Computed values

gaseous Ge(SiH3)4, name: tetrakis(silyl)germane
functional: binary-encounter-Bethe (BEB) theory on G0W0 levels//ωB97X-D3(BJ)
remark: not checked against measurements
total electron-impact ionization cross section at 10 eV: 0.0695 Å²
total electron-impact ionization cross section at 12 eV: 1.32 Å²
total electron-impact ionization cross section at 15 eV: 4.97 Å²
total electron-impact ionization cross section at 20 eV: 11.2 Å²
total electron-impact ionization cross section at 30 eV: 18.9 Å²
total electron-impact ionization cross section at 50 eV: 23.0 Å²

Br-substituted In<sub>2</sub>O<sub>3</sub> (Ia-3, 2.08% of O atoms replaced, dopant density 9.5×10²⁰ cm⁻³), periodic dopants in charge state q = 0, undoped lattice parameters from r2SCAN, w/o SOC
functional: LAK on r2SCAN geometries
remark: not checked against measurements
band velocity relative to the undoped band's (corrected for the array's band folding, at the Fermi surface): 0.99
spectral weight kept by the unfolded band (at the Fermi surface): 97 %
share of the band on Br (at the Fermi surface): 1.0 %
share of the band on the replaced atom before doping (at the Fermi surface): 0.9 %

glassy TiSi<sub>2</sub>O<sub>6</sub>, one HCl molecule, guest stationary in the most stable position of one cell, its centre 3.12 Å from the nearest atom of the empty glass, nearest guest–host pair H–O at 2.18 Å
functional: r2SCAN+rVV10
remark: a learned potential made the glass; bonds of the glass change; for the intact gas, which may also react with the glass; counted from a lower form of the glass
harmonic wavenumber of the guest with the glass held still (highest mode): 2790 cm-1
harmonic wavenumber of the guest with the glass held still (2nd highest mode): 400 cm-1
harmonic wavenumber of the guest with the glass held still (3rd highest mode): 280 cm-1
harmonic wavenumber of the guest with the glass held still (4th highest mode): 120 cm-1
harmonic wavenumber of the guest with the glass held still (5th highest mode): 80 cm-1
harmonic wavenumber of the guest with the glass held still (6th highest mode): 50 cm-1

amorphous SiO<sub>2</sub> sandwiched between Mo(110) electrodes with 1.8 additional O atoms/nm², added C atom (bonded to 1 Si at 1.84 Å and 3 Mo at 2.09 to 2.20 Å; 1.4 Å outside the electrode's outer plane) at C on O's site (1.4 Å outside the electrode's outer plane) in a stack
functional: LAK ΔSCF on r2SCAN geometries
remark: atoms' shifts narrowly missed their lab check; one small model of the interface; the stack has a lower, rebuilt form; the oxide's binding energies are probably too high
core-level C 1s binding energy (from the Fermi level, calibrated to one measured line): 282.24 eV

near-interface hydrogen interstitial in SiO<sub>2</sub>/4H-SiC(11-20), a-SiO<sub>2</sub>, 2.2 Å from interface 1, bonding 1 O (charge +1) / 1 O (charge -1), E<sub>F</sub> = E<sub>v</sub> of 4H-SiC, vs. the H<sub>2</sub> molecule
functional: r²SCAN
remark: one site in one model; includes a wider rearrangement of the stack; the defect moves or rebonds away from this site; its depth differs with its charge; not checked against measurements
formation energy (charge +1): -3.77 eV

cubic yttrium oxide, migration of the Ga<sub>Y</sub>–Va<sub>Y</sub> pair, path: the lowest for long-range travel, charge -3
functional: r²SCAN
remark: not checked against measurements
migration barrier: 2.30 eV

surface reaction cyclo[CH(SiH<sub>3</sub>)CHCHCHCH](ads) → cyclo[CH(SiH<sub>2</sub>)CHCHCHCH](ads) + H(ads) on Ti<sub>5</sub>Si<sub>3</sub>(0001) with mixed Si/Ti termination
functional: harmonic transition-state theory on optB88-vdW//rev-vdW-DF2
remark: the same calculation in rev-vdW-DF2 missed its lab check on barriers; the program warned about an electronic state; it probably has a faster way to split
log10 of the forward rate constant in s⁻¹ (200 °C): 9.2
log10 of the forward rate constant in s⁻¹ (300 °C): 9.8
log10 of the forward rate constant in s⁻¹ (400 °C): 10.3
log10 of the backward rate constant in s⁻¹ (300 °C, per site at unit coverages): -1.0
log10 of the reaction probability per collision from the gas (300 °C): 0.0

amorphous In-Ga oxide (In:Ga = 1:5), O atom (bonded to 1 In and 2 Ga; 3.04 Å from the defect) at an O vacancy (charge +2; the missing O was bonded to 3 Ga; nearest metals Ga at 1.8 Å, Ga at 2.0 Å, Ga at 2.3 Å, Ga at 2.5 Å and Ga at 3.2 Å)
functional: LAK on r2SCAN geometries
remark: such values missed their lab check; a learned potential made the glass; includes a lasting rearrangement of the glass
quadrupole coupling C_Q of ¹⁷O: 3.34 MHz

ZrO<sub>2</sub>(-111) (monoclinic, hydroxylated, bridging OH at 4.5 nm⁻²), O atom (bonded to C, and to Zr of the surface) of intact adsorbed benzaldehyde, at a coverage of 0.75/nm²
functional: PBEsol ΔSCF on r2SCAN+rVV10 geometries
remark: not checked against measurements; a bond of the surface opens
core-level O 1s binding-energy shift (relative to O bonded to C in gaseous benzaldehyde): -1.94 eV

alpha-antimony telluride, interstitial Ar atom (Ar<sub>i</sub>)
functional: DD-RSH-CAM
distance from the Ar atom to its nearest neighbour, Te (charge 0): 3.15 Å

Ge(100)-(2×1), with one SH and one H on each dimer, and every SH on the same side of the row, reaction S-H* + Si2Cl6 → S-Si(SiCl3)Cl2* + HCl (first ligand exchange; SiCl3 = trichlorosilyl), 1.28 nm² cell
functional: transition-state theory on rev-vdW-DF2//r2SCAN+rVV10
remark: r2SCAN+rVV10 missed its lab check on barriers
log10 of the rate constant of crossing the barrier in s⁻¹ (from the adsorbed state, 300 °C): 4.5
log10 of the rate constant of crossing the barrier in s⁻¹ (from the adsorbed state, 400 °C): 5.6

substitutional Zr at a lattice site 2.3 Å below the stepped Ru(10-15) surface
functional: rev-vdW-DF2
remark: this method missed its lab check on pure metals
substitution energy (Zr taken from solid Zr, Ru returned to solid Ru): -0.82 eV
segregation energy (from the like site 3.9 Å deep, negative if this site is favored): -0.21 eV

quartz (silica) (P3<sub>2</sub>21, No. 154), Mg–Hf defect pair (Mg<sub>Si</sub>–Hf<sub>Si</sub>), charge -1, spin 1/2, about C1 symmetry, nucleus: Si with 4 O at 1.58 to 1.62 Å, 4.99 Å from the atom with the most spin
functional: PBEsol on HSE06 geometries
remark: HSE06, which gave the structure, may spread the hole too far; the isotropic part lacks core polarization
isotropic ²⁹Si hyperfine coupling a: -0.61 MHz
axial ²⁹Si hyperfine coupling b (A∥ = a + 2b): -0.26 MHz

noncentrosymmetric orthorhombic Pca2₁ polymorph of Hf<sub>0.5</sub>Zr<sub>0.5</sub>O<sub>2</sub>, ε = -1% (biaxial), (101) film, Hf<sub>16</sub>Zr<sub>16</sub>O<sub>64</sub> SQS supercell, uniform P reversal, oxygen moving across the cation planes via a Pbcm structure
functional: GGA-PBEsol
remark: not checked against measurements
switching barrier: 144.5 meV per formula unit
spontaneous polarization (half the charge switched along c): 66.0 μC/cm²

monoclinic HfO2 (P21/c), Si on Hf's site next to a vacancy of O, on the O site with 3 Hf neighbours at a mean 2.08 Å, net spin 0 μB at charge -2 and 1 μB at charge -3, in a metastable form at charge -3
functional: DD-r2SCAN
remark: a lower electronic state was found; it has rearranged away from the named sites; one charge is never the lowest (negative U); such values missed their lab check
vertical photoionization energy (electron release from charge -3): 1.81 eV

perovskite BaZrO<sub>3</sub>:Bi,Na (1 Bi_Ba + 1 Na_Ba per 8 f.u.), lowest in energy of the configurations tested, no applied stress, space group Pm
functional: r2SCAN+rVV10
remark: not checked against measurements
mean bond length of Zr: 2.097 Å
shortest bond of Zr: 2.009 Å
effective coordination number of Zr: 5.9
largest displacement of Zr from its ideal site: 0.15 Å
largest displacement of O from its ideal site: 0.35 Å